DFT results

H-terminated Si(001)-(2×1) under +3.0% biaxial strain, neutral Te atom on Si's site, 2.51 nm² surface cell by RPBE//r2SCAN+rVV10 (remark: r2SCAN+rVV10 missed its lab check) -> segregation energy from the ninth to the top atomic layer, negative if favourable 0.65 eV, ΔE_seg (L9 → L2), <0 favourable -0.46 eV, E_seg, 9th → 3rd layer, between dimer rows (negative if favorable) -0.16 eV, segregation energy from layer 9 to layer 3 (beneath a dimer row), negative if favorable 0.03 eV, E_seg, 9th → 4th layer, between dimer rows (negative if favorable) -0.09 eV, segregation energy from layer 9 to layer 4 (beneath a dimer row), negative if favorable 0.16 eV